Simulation summary

Y2AlGaO6 in R3 by MACE-MPA-0 (machine-learned potential) (remark: without LO-TO splitting) => top zone-centre optical mode 704 1/cm
WMoN2 in P3m1, +1.5% biaxial strain in the (10-10) plane by r²SCAN (remark: doubtful: the k-mesh, or the interpolation on it, may be too coarse) => average Fermi velocity 3.630 10⁵ m/s
tetragonal GeSi2C3 in I-4m2, no. 119, using the PbSi2C3 cell parameters by GGA-PBEsol => VRH shear modulus G 140.8 GPa, Hill Young's modulus E_H 294.3 GPa, elastic modulus C11 318.0 GPa, elastic modulus C12 -20.72 GPa, elastic modulus C13 28.72 GPa
tetragonal RbPbInP2 in P-4m2, no. 115 by PET-MAD-S 1.6 (machine-learned potential) => frequency of the lowest Γ-point optical mode (negative values denote imaginary frequencies) 42.53 1/cm
B2 FeSi by GGA-PBEsol (remark: doubtful) => electronic DOS in a window of about ±0.2 eV centered on the Fermi energy 0.250 states/eV per atom, average Fermi velocity 2.065 10⁵ m/s
monoclinic Ti2HfMoC4 in C2/m, no. 12, -2.4% strain applied along the [010] axis by r²SCAN => distance from hafnium to the furthest atom in its first coordination sphere 2.254 Å, average transverse strain 0.539 %
trigonal Ge2BiScO5 in P3m1, no. 156 by DFT-LDA => electronic DOS in a window of about ±0.2 eV centered on the Fermi energy 0.249 states/eV per atom
monoclinic Hf3Nb3C2N4 in Cm, no. 8 by PET-OMat-S (machine-learned potential) => Debye temperature derived from elastic moduli 540.0 K
tetragonal Co2Pt3Si10 in I4/mmm, no. 139, external pressure of 4.5 GPa by r²SCAN => a 3.825 Å, lattice parameter c 28.91 Å, crystallographic density D_x 7.728 g/cm^3, mean distance to the closest neighbouring atom 2.354 Å, smallest first-neighbour distance of silicon 2.295 Å, distance from silicon to the furthest atom in its first coordination sphere 2.704 Å
tetragonal HfZrO4 in I41/a, no. 88 by HSE06@PBE => calculated band gap 6.30 eV
tetragonal CuZn2AlS4 in I-42m, no. 121 by GGA-PBEsol => hole conductivity effective mass (directional harmonic mean) 0.554 m_e
CdZnS2 in P63mc, +2% biaxial strain in the (10-10) plane, other dimensions held by GGA-PBEsol => frequency of the lowest Γ-point optical mode (negative values denote imaginary frequencies) 39.18 1/cm
trigonal Ge2Sc2Te5 in P-3m1, no. 164 by LAK (remark: doubtful: it includes the strain energy of another functional's geometry) => E_f -0.60 eV atom⁻¹
PdAu in Pm-3m by MACE-MPA-0 (machine-learned potential) => elastic modulus C11 145.3 GPa, elastic modulus C12 151.8 GPa, elastic modulus C44 86.62 GPa
orthorhombic Nb3W4Mo in Cmm2, no. 35, (001) biaxial strain, ε = -1% by GGA-PBE => volume 16.6 Å^3/atom
trigonal ZrSSe in P3m1, no. 156 by r2SCAN+D3(BJ) => elastic modulus C13 8.81 GPa, elastic modulus C33 38.35 GPa, elastic modulus C44 10.49 GPa, ν_VRH 0.222
AlTaS4 in P-6m2 by MACE-MPA-0 (machine-learned potential) (remark: doubtful: it includes the strain energy of another functional's geometry) => E_f -0.67 eV atom⁻¹
tetragonal YCu4Al8 in I4/mmm, no. 139 by GGA-PBE => volume 15.3 Å^3/atom
SnSSe, freestanding sheet by HSE (remark: doubtful) => electron affinity (EA) 5.57 eV
monoclinic Pb10S9Se in C2/m, no. 12 by PET-OMAD-S (machine-learned potential) => frequency of the lowest Γ-point optical mode (negative values denote imaginary frequencies) 23.51 1/cm
rhombohedral Ta2NbN3 in R32, no. 155, (10-10) biaxial strain, ε = +0.8% by SevenNet-l3i5 (machine-learned potential) => E_strained − E_unstrained 3.071 meV per atom, average in-plane stress (σ_xx + σ_yy)/2 (tensile > 0) 5.566 GPa
rhombohedral Co3GeSnS2 in R-3m, no. 166, spin-restricted by GGA-PBEsol => electronic DOS in a window of about ±0.4 eV centered on the Fermi energy 0.578 states/eV per atom, relative energy (reference: run with ferromagnetic initial moments) 1.07 meV per Co atom
monoclinic Ge4S2SeTe in Pm, no. 6 by rev-vdW-DF2 => smallest first-neighbour distance of sulfur 2.420 Å, distance from sulfur to the furthest atom in its first coordination sphere 2.509 Å
orthorhombic Ta2O5 in Cmmm, no. 65, (001) biaxial strain, ε = +4.5% by GGA-PBE (remark: doubtful) => CBM effective mass 0.43 m_e
trigonal ZrNb4TaN6 in P3m1, no. 156 by GGA-PBEsol => crystallographic density D_x 9.418 g/cm^3, mean distance to the closest neighbouring atom 2.189 Å, a 3.113 Å, lattice parameter c 15.29 Å, average distance from the Ta site to its 6 nearest neighbors 2.171 Å
ZrVSiGe in Pmm2 by PET-MAD-S 1.6 (machine-learned potential) => frequency of the lowest Γ-point optical mode (negative values denote imaginary frequencies) 62.34 1/cm
chalcopyrite MgSiP2, ε = +1.6% along [001], all other strain components zero by MACE-MPA-0 (machine-learned potential) => E_strained − E_unstrained 1.455 meV per atom, longitudinal stress in uniaxial tension (+) or compression (−) 1.383 GPa
cubic PbTiO3, starting symmetry: Pmmm by GGA-PBEsol => calculated lowest direct bandgap 1.560 eV
BaSr2Ti2SnO9 in P3m1, +1% biaxial strain in the (11-20) plane by GGA-PBE (remark: doubtful) => CBM effective mass 1.34 m_e
Mg4SSe3 in P3m1 by PET-MAD-S 1.6 (machine-learned potential) => E_f -1.52 eV atom⁻¹
MnFe2Ni9 in P-3m1, -1.5% biaxial strain in the (0001) plane by WC => electronic DOS in a window of about ±0.4 eV centered on the Fermi energy 0.838 states/eV per atom, spin polarization near E_F -29.73 %, largest on-site spin moment 3.036 Bohr magnetons
GeCrTe3, freestanding sheet, biaxially strained in plane by +2.4% by revPBE => largest on-site spin moment 3.131 Bohr magnetons